DFT results

crystal & system & theory & remark & result \\
\hline
NH₂-covered α-cristobalite SiO₂(101) (4.9 groups per 100 Å²) & reaction N-H* + Hf(NEtMe)4 → N-Hf(NEtMe)3* + HNEtMe (first ligand exchange), 1.63 nm² cell & transition-state theory on HSE06-D3(BJ)//r2SCAN+rVV10 & r2SCAN+rVV10 missed its lab check on barriers; the surface is metastable, as it has a lower form & log10 of the surface reaction rate constant in s⁻¹, starting from the adsorbed state, at 100 °C 5.2; log10 of the surface reaction rate constant in s⁻¹, starting from the adsorbed state, at 200 °C 6.7; log10 of the surface reaction rate constant in s⁻¹, starting from the adsorbed state, at 300 °C 7.7; log10 of the surface reaction rate constant in s⁻¹, starting from the adsorbed state, at 400 °C 8.4 \\
H-precovered Si₀.₅Ge₀.₅(001)-(2×1), reaction site excepted & reaction Ge2H6(g) → GeH3* + GeH3* (dissociative adsorption) at the two atoms of one dimer (bare Si and bare Si), 2.46 nm² cell & transition-state theory on HSE06-D3(BJ)//r2SCAN+rVV10 & r2SCAN+rVV10 missed its lab check on barriers; a lower path may exist; one random arrangement of the alloy & log10 of the surface reaction rate constant in s⁻¹, starting from the adsorbed state, at 800 °C 9.6; log10 of the surface reaction rate constant in s⁻¹, starting from the adsorbed state, at 1000 °C 10.0 \\
clean silicon (001) 2×1 surface under an equibiaxial in-plane strain of +1.5% & reaction In (second layer) + Si (top layer) → In (top layer) + Si (second layer) (direct exchange between the top two layers; the two bonded atoms swap places directly, with no adatom or vacancy to help), 2.44 nm² cell & transition-state theory on RPBE//r2SCAN+rVV10 & not checked against measurements & log10 k (k in s⁻¹) at 400 °C 6.9; log10 k (k in s⁻¹) at 600 °C 8.4; log10 k (k in s⁻¹) at 800 °C 9.3; log10 k (k in s⁻¹) at 1000 °C 10.0 \\
mono-H-terminated Si(110), one H per top-layer Si & etch step I(g) → I (on its neighbour Si), with the surface's Si-Si parted (the first reaction of I• near the Si-Si chain bond of (*Si)(*SiH)2SiI), 1.25 nm² cell & transition-state theory on rev-vdW-DF2//r2SCAN+rVV10 & r2SCAN+rVV10 missed its lab check on barriers; a barrierless path may exist; another bond may react more easily; semilocal DFT tends to lower or remove radicals' barriers & log10 of the surface reaction rate constant in s⁻¹ at 25 °C, from the adsorbed state 8.9; log10 of the surface reaction rate constant in s⁻¹ at 250 °C, from the adsorbed state 10.6; log10 of the surface reaction rate constant in s⁻¹ at 600 °C, from the adsorbed state 11.5 \\
(0001)-oriented α-Al₂O₃ with a hydroxylated surface, 15.3 bridge-bonded OH per nm² & reaction O-H* + SiMe3Cl → O-SiMe3* + HCl (first ligand exchange), 1.37 nm² cell & transition-state theory on r2SCAN+rVV10 & this method missed its lab check on barriers; a lower path may exist & log10 of the surface reaction rate constant in s⁻¹, starting from the adsorbed state, at 100 °C -10.4; log10 of the surface reaction rate constant in s⁻¹, starting from the adsorbed state, at 200 °C -5.5; log10 of the surface reaction rate constant in s⁻¹, starting from the adsorbed state, at 300 °C -2.3; log10 of the surface reaction rate constant in s⁻¹, starting from the adsorbed state, at 400 °C 0.0 \\
AlN(10-10), with one OH on each top Al and one H on each top N & reaction O-H* + MoO2Cl2 → O-MoO2Cl* + HCl (first ligand exchange), 0.93 nm² cell & transition-state theory on r2SCAN+rVV10 & this method missed its lab check on barriers; the products lie above the transition state & log10 of the surface reaction rate constant in s⁻¹, starting from the adsorbed state, at 100 °C 2.1; log10 of the surface reaction rate constant in s⁻¹, starting from the adsorbed state, at 200 °C 4.5; log10 of the surface reaction rate constant in s⁻¹, starting from the adsorbed state, at 300 °C 6.0; log10 of the surface reaction rate constant in s⁻¹, starting from the adsorbed state, at 400 °C 7.1 \\
otherwise bare GaN(11-20) & reaction H* + H* → H2(g) (recombinative desorption) at two bonded surface atoms (Ga-H and N-H), 1.14 nm² cell & transition-state theory on RPBE//r2SCAN+rVV10 & r2SCAN+rVV10 missed its lab check on barriers & log10 k (k in s⁻¹) at 700 °C 3.2; log10 k (k in s⁻¹) at 900 °C 4.9; log10 k (k in s⁻¹) at 1100 °C 6.1 \\
bare Rh(111) & reaction Cl* + H* → HCl (ligand's removal by adsorbed hydrogen; following HCl → Cl* + H*), 0.99 nm² cell & transition-state theory on RPBE//r2SCAN+rVV10 & not checked against measurements; its electronic state is in doubt; r2SCAN+rVV10's magnetism here may be an artefact; the products lie above the transition state & log10 k (k in s⁻¹) at 100 °C -2.9; log10 k (k in s⁻¹) at 200 °C 0.8; log10 k (k in s⁻¹) at 300 °C 3.3; log10 k (k in s⁻¹) at 400 °C 5.0 \\
β-Si₃N₄(0001) with 6.0 surface NH₂ and 6.0 surface NH species per square nanometre & reaction N-H* + Ru(EtCp)2 → N-Ru(EtCp)* + EtCpH (first ligand exchange), 1.50 nm² cell & transition-state theory on HSE06-D3(BJ)//r2SCAN+rVV10 & r2SCAN+rVV10 missed its lab check on barriers & log10 of the surface reaction rate constant in s⁻¹, starting from the adsorbed state, at 100 °C -28.0; log10 of the surface reaction rate constant in s⁻¹, starting from the adsorbed state, at 200 °C -19.4; log10 of the surface reaction rate constant in s⁻¹, starting from the adsorbed state, at 300 °C -13.9; log10 of the surface reaction rate constant in s⁻¹, starting from the adsorbed state, at 400 °C -9.9 \\
Ge(110) surface with its remaining dangling bonds terminated by H & reaction AsH2C(CH3)3(g) → AsHC(CH3)3* + H* (dissociative adsorption) at two bonded surface atoms (bare Ge and bare Ge), 1.36 nm² cell & transition-state theory on r2SCAN+rVV10 & this method missed its lab check on barriers & log10 of the surface reaction rate constant in s⁻¹, starting from the adsorbed state, at 300 °C 7.2; log10 of the surface reaction rate constant in s⁻¹, starting from the adsorbed state, at 400 °C 8.1; log10 of the surface reaction rate constant in s⁻¹, starting from the adsorbed state, at 500 °C 8.7 \\